With LAK, we obtain for NbPd (P4/mmm, no. 123) a density of states within about 0.2 eV of the Fermi level of 0.795 states/eV per atom and a mean Fermi velocity of 5.143 10⁵ m/s.
With DFT-r2SCAN, we obtain for Ba2CuAuAs2 (C2/m, no. 12) a density of states within about 0.4 eV of the Fermi level of 0.133 states/eV per atom.
With DFT (LDA), we obtain for BaCo2Pb2 (I4/mmm, no. 139) a calculated band gap of 0.00 eV.
Calculations on Zn2WO4 (C2/c, no. 15) with DFT-PBEsol yield a volume of 13.2 Å³/atom.
With SOGGA, we obtain for Ba3Fe3Si2TaO14 (P321, no. 150) (all spins aligned parallel) (remark: doubtful: the cell isn't fully relaxed) a largest spin moment on one atom of 3.912 μB.
With DFT-HSE06, we obtain for La3TiO4Cl5 (Pnma, no. 62) (-1% biaxial strain parallel to (100)) a calculated smallest direct gap of 5.168 eV, a hole mass (harmonic mean over directions) of 0.906 m_e, an energy relative to the unstrained cell of 1.544 meV/atom and a mean in-plane stress, positive in tension of -1.270 GPa.
With PBEsol+DMFT, we obtain for Ni5TlAs (P4/mmm) (on the lattice of Ni5AlAs) a largest lasting moment of a d shell in the paramagnet of 0.041 μB, a largest instantaneous moment of a d shell of 0.965 μB and a mass enhancement of the quasiparticles of 1.335.
With DFT-r2SCAN, we obtain for CaAuLi3 (I4mm) (remark: doubtful: two programs disagree under PBEsol) a volume of 22.7 Å³/atom.
With DFT-PBEsol, we obtain for Cs2RuI6 (Fm-3m, no. 225) a density of states within about 0.2 eV of the Fermi level of 0.792 states/eV per atom, a spin polarisation near the Fermi level of -82.12 % and a largest spin moment on one atom of 1.246 μB.
Calculations on AgZn5 (I4/mcm, no. 140) with DFT-HSE06 yield a calculated band gap of 0.00 eV.
Calculations on Ti4NiAg (P4/mmm) (-2% biaxial strain in the (110) plane) with DFT-r2SCAN yield a density of states within about 0.2 eV of the Fermi level of 0.614 states/eV per atom, an energy relative to the unstrained cell of 6.617 meV/atom and a mean in-plane stress, positive in tension of -3.683 GPa.
Calculations on ordered Mg0.5Hg0.25Zn0.25S (I-42m, no. 121) with SCAN+rVV10 yield an electron effective mass of 0.22 m_e.